DFT results

Calculations on orthorhombic perovskite terbium orthoferrite(121) with RPBE yield a DFT (RPBE) adsorption energy for H* of -0.77 eV.
Calculations on an Os_Ag center in Ag2CdS3SiTe [Cm] with r²SCAN, against HSE06's band edges yield an EC − ED of 0.58 eV, an acceptor CTL w.r.t. VBM of 1.42 eV and a distance of the deepest charge transition level from the closer band edge of 0.58 eV.
With PBEsol, we obtain for the calcium gallium nitride Ca3Ga3N5 [P-1] a magnetic moment of 0.0 μB per atom.
Calculations on the bismuth scandium oxide Bi3ScO6 [R-3] with r2SCAN yield a B0 of 86 GPa.
With r²SCAN+rVV10, we obtain for AsNa3Se3 [P213] a cell volume per atom of 24 Å^3/atom.
Calculations on chalcopyrite cadmium tin phosphide(001) with the study of adsorption in HSE06+D4 (starting from r²SCAN's structures) yield an adsorption energy E_ads of CO calculated using HSE06 with the D4 dispersion correction of -0.30 eV.
Calculations on GeInTe [R-3m] with r2SCAN yield an elastic shear modulus of 14 GPa and an E-modulus of 34 GPa.
With r2SCAN, we obtain for intermetallic GdCo3Ga2 [P6/mmm] a cell volume per atom of 15 Å^3/atom.
With B3LYP, we obtain for ZrSi15S32 [I-4] a calculated band gap with SOC of 3.71 eV, a crystallographic density Dx of 2.17 g/cm³ and a ΔE vs. competing phases of 91 meV per atom.
Calculations on Ca2Ni6P3 [P-62m] with r2SCAN yield an E_f of -0.7 eV atom⁻¹.
With r²SCAN+rVV10, we obtain for the cesium copper selenide CsCu2Se3 [Cmcm] a magnetic moment of 0.0 μB per atom.
With r2SCAN, we obtain for the (112) surface of Ni8Si2P [C2/m] (no spin) a specific surface energy of 2.1 J/m2.
Calculations on a neutral O vacancy in Gd3Y5O12 [P1] with r2SCAN yield a total magnetic moment difference (cell with one vacancy minus perfect cell) of 0.00 Bohr magnetons.
Calculations on CsS4Sb2 [P-1] with r²SCAN+rVV10 yield a B0 of 22 GPa.
Calculations on intermetallic TbMgNi(101) [Cmcm] (spin-paired calculation) with r2SCAN yield a work function of 3.6 eV.
Calculations on In2O16P4Ra3(100) [P21/c] with r2SCAN (remark: may be polar) yield a specific surface energy of 1.3 J/m2.